* bare TiO$_{2}$(110) in the rutile structure, ordered monolayer of the thiol C6H5F9S (R-SH → RS* + H*, R = 1H,1H,2H,2H-perfluorohexyl, H* on a surface anion), 2-molecule cell, 3.49 molecules/nm²: BEEF-vdW on rev-vdW-DF2 geometries (remark: not checked against measurements; sensitive to the slab's thickness; protons moved, so the layer isn't quite the equation's product) average reaction energy per adsorbate (uncoated surface and gas as reference, negative = favourable) -1.00 eV
* monolayer WS$_{2}$ with an adsorbed Bi_3 cluster, most stable configuration found, no reaction with the surface: DFT-PBEsol (remark: the same calculation in r2SCAN+rVV10 missed its lab check) energy released per atom when isolated adatoms aggregate into the cluster (positive if exothermic) 1.75 eV, energy required to detach a single atom from the cluster onto the bare surface as an isolated adatom 2.47 eV, average energy per atom needed to remove all atoms of the cluster from the surface to vacuum as free atoms 1.98 eV
* amorphous phase of In-Ga-Zn-O with 3:2:1 cation stoichiometry, O atom (of a hydroxyl; neighbours Ga at 1.86 Å (which has 4 O), In at 2.19 Å (6 O); H at 0.995 Å; 1.0 Å from the defect) at interstitial H (charge +1; as a hydroxyl; nearest metals Ga at 2.5 Å, In at 2.7 Å, Zn at 2.8 Å, Ga at 3.1 Å and In at 3.1 Å): LAK with a full core hole on r2SCAN geometries (remark: such values missed their lab check; a learned potential made the glass; includes a lasting rearrangement of the glass) defect-induced shift of the same atom's O K-edge onset 2.26 eV, O K-edge XAS centroid shift vs. the same atom in the defect-free structure 1.31 eV
* (10$\bar{1}$0) face of bare ruthenium, ordered monolayer of the thiol C12H26S (R-SH → RS* + ½ H2, R = dodecyl), 2-molecule cell, 3.49 molecules/nm²: rev-vdW-DF2 (remark: this kind of calculation missed its lab check; such tilts were far too large) average angle between the molecular tails and the surface normal 52.5 deg
* 4H-silicon carbide, aluminum atom occupying a silicon lattice site adjacent to a fluorine interstitial, 4H polytype, charge -1, spin 1/2, on the hexagonal site of Si, about C1 symmetry, nucleus: Al with 1 F at 1.77 Å and 3 C at 1.94 to 1.99 Å, part of the defect, 2.44 Å from the atom with the most spin: PBEsol on HSE06 geometries (remark: this charge is never the stable one) ²⁷Al quadrupolar coupling constant 20.0 MHz, spin-up minus spin-down electron count in the atom's Voronoi cell 0.044 electrons
* otherwise clean GaP(110) surface, reaction In(CH3)2* → InCH3* + CH3(g) (desorption of a radical) at a surface P atom, 1.25 nm² supercell: rev-vdW-DF2//r2SCAN+rVV10 (remark: not checked against measurements) ΔE$_{des}$ 2.16 eV
* hydrogen interstitial (H_i) in a-In-Ga-Sn-O with In:Ga:Sn = 1:1:1, mean of the values at the individual sites: DFT (r2SCAN) (remark: a learned potential made the glass; not checked against measurements; the RPA puts such levels lower in energy; some of its traps are shallow in r2SCAN, and may ionise in a larger cell) (+/-) defect level below the bottom of the conduction band -0.81 eV, depth of the ε(+1/-1) transition level below the CBM, after any downhill hop at each charge -0.82 eV
* parallel bilayer WSi$_{2}$N$_{4}$ sliding AbBcBbA BcCaCcB → AbBcBbA CaAbAaC (sites lettered from the bottom, anions in capitals), out-of-plane pressure of 2 GPa, stacking labeled bottom to top, anions in uppercase: r2SCAN+rVV10 (remark: not checked against measurements) lattice constant (fixed at the monolayer value) 2.895 Å, change in the electrostatic potential step (top vacuum minus bottom vacuum) -384.8 mV, reversible 2D polarisation P$_{⊥}$ (half the absolute change in perpendicular dipole moment per unit area) 1.704 pC/m, energy barrier to lateral sliding of the layers 19.69 meV per unit cell, sliding energy barrier per unit area 2.713 meV/Å^2, maximum interlayer shear stress 811 MPa